Simulation summary

* InSbSe (Pm, #6): r²SCAN+rVV10 and r²SCAN elastic constant (C46) -3.5 GPa
* Ta2MgS4 (Imm2, #44): r²SCAN elastic constant (C44) 15.6 GPa, elastic constant (C55) 79.6 GPa, elastic constant (C66) 1.1 GPa
* Sn3SrCs4Se9 (R3, #146): r²SCAN+rVV10 and r²SCAN elastic constant (C11) 32.4 GPa, elastic constant (C12) 11.4 GPa, elastic constant (C13) 13.6 GPa, elastic constant (C33) 42.8 GPa, elastic constant (C44) 11.0 GPa, elastic constant (C14) -1.1 GPa
* MoCu2Te4 (I-42m, #121): r²SCAN+rVV10 and r²SCAN elastic constant (C11) 71.7 GPa, elastic constant (C12) 15.2 GPa, elastic constant (C13) 12.4 GPa, elastic constant (C33) 33.8 GPa, elastic constant (C44) 12.5 GPa, elastic constant (C66) 24.8 GPa
* BaMg3(CO3)4 (R32): r²SCAN elastic constant (C11) 195 GPa, elastic constant (C12) 89.3 GPa, elastic constant (C13) 63.7 GPa, elastic constant (C33) 111 GPa, elastic constant (C44) 38.1 GPa, elastic constant (C14) 16.4 GPa
* TaCrPtO6 (P4_2nm, #102): PBEsol+U elastic constant (C11) 286 GPa, elastic constant (C12) 230 GPa, elastic constant (C13) 179 GPa, elastic constant (C33) 425 GPa, elastic constant (C44) 100 GPa, elastic constant (C66) 228 GPa
* Y2TeO6 (P2_12_12_1, #19): r²SCAN elastic constant (C44) 63.0 GPa, elastic constant (C55) 66.9 GPa, elastic constant (C66) 75.6 GPa
* Ba2CdAs2 (Cmc21): r²SCAN+rVV10 and r²SCAN elastic constant (C44) 19.7 GPa, elastic constant (C55) 30.2 GPa, elastic constant (C66) 30.6 GPa
* Nb3Sb2Te5 (I-43m, #217): r²SCAN elastic constant (C11) 178 GPa, elastic constant (C12) 58.9 GPa, elastic constant (C44) 78.3 GPa
* YHSe (P-6m2, #187): r²SCAN elastic constant (C11) 179 GPa, elastic constant (C12) 50.4 GPa, elastic constant (C13) 34.5 GPa, elastic constant (C33) 190 GPa, elastic constant (C44) 64.7 GPa
* Ho2Ge2O7 (P4_12_12, #92): r²SCAN elastic constant (C11) 277 GPa, elastic constant (C12) 96.3 GPa, elastic constant (C13) 88.1 GPa, elastic constant (C33) 295 GPa, elastic constant (C44) 45.8 GPa, elastic constant (C66) 57.6 GPa
* V3NbO8 (Cm, #8): r²SCAN+U and HSE06 elastic constant (C44) 50.6 GPa, elastic constant (C55) 47.3 GPa, elastic constant (C66) 39.0 GPa, elastic constant (C15) -1.3 GPa, elastic constant (C25) -3.7 GPa, elastic constant (C35) 5.0 GPa
* La2SrTe4 (I-42d, #122): r²SCAN+rVV10 and r²SCAN elastic constant (C11) 97.4 GPa, elastic constant (C12) 23.4 GPa, elastic constant (C13) 24.4 GPa, elastic constant (C33) 95.9 GPa, elastic constant (C44) 23.0 GPa, elastic constant (C66) 21.2 GPa
* CdCa2As2 (Cmc2_1, #36): r²SCAN+rVV10 and r²SCAN elastic constant (C11) 121 GPa, elastic constant (C12) 36.3 GPa, elastic constant (C13) 29.6 GPa, elastic constant (C22) 90.4 GPa, elastic constant (C23) 33.3 GPa, elastic constant (C33) 52.8 GPa
* NiP2O7 (P2_1, #4): r²SCAN+U elastic constant (C44) 82.0 GPa, elastic constant (C55) 48.7 GPa, elastic constant (C66) 77.3 GPa, elastic constant (C15) -19.6 GPa, elastic constant (C25) -29.1 GPa, elastic constant (C35) -12.7 GPa
* Al3AsSe3 (Cm): r²SCAN+rVV10 and r²SCAN elastic constant (C11) 97.3 GPa, elastic constant (C12) 13.3 GPa, elastic constant (C13) 23.2 GPa, elastic constant (C22) 110 GPa, elastic constant (C23) 29.2 GPa, elastic constant (C33) 88.1 GPa
* Cs2LiAsO4 (Cmc21): r²SCAN elastic constant (C44) 6.8 GPa, elastic constant (C55) 9.6 GPa, elastic constant (C66) 11.8 GPa
* Sr4Bi2O (I4mm): r²SCAN+rVV10 and r²SCAN elastic constant (C11) 89.4 GPa, elastic constant (C12) 21.8 GPa, elastic constant (C13) 24.2 GPa, elastic constant (C33) 50.0 GPa, elastic constant (C44) 24.7 GPa, elastic constant (C66) 36.0 GPa
* MoV3O6 (R3, #146): PBEsol+U elastic constant (C11) 308 GPa, elastic constant (C12) 150 GPa, elastic constant (C13) 170 GPa, elastic constant (C33) 321 GPa, elastic constant (C44) 36.2 GPa, elastic constant (C14) -8.7 GPa
* V2TiO6 (Cm, #8): r²SCAN+U and HSE06 elastic constant (C46) -13.4 GPa
* hexagonal GaYO3 (P6_3cm, #185): r²SCAN elastic constant (C11) 239 GPa, elastic constant (C12) 112 GPa, elastic constant (C13) 145 GPa, elastic constant (C33) 318 GPa, elastic constant (C44) 110 GPa
* AlHg2AgSe4 (I-42m, #121): r²SCAN+rVV10 and r²SCAN elastic constant (C11) 71.2 GPa, elastic constant (C12) 52.5 GPa, elastic constant (C13) 51.6 GPa, elastic constant (C33) 64.0 GPa, elastic constant (C44) 19.9 GPa, elastic constant (C66) 21.6 GPa
* Mn(IO3)2 (P21): r²SCAN and HSE06 elastic constant (C11) 87.6 GPa, elastic constant (C12) 21.3 GPa, elastic constant (C13) 27.8 GPa, elastic constant (C22) 23.4 GPa, elastic constant (C23) 27.5 GPa, elastic constant (C33) 92.4 GPa
* C3H5N5O3Zn (Cc, #9): r²SCAN+rVV10 and r²SCAN elastic constant (C46) 4.3 GPa